{"formula": "ZrSnS4(110) surface", "sg": "Imma, no. 74", "case": "10.2 Å film", "xc": "PBEsol", "electron affinity [eV]": 5.02}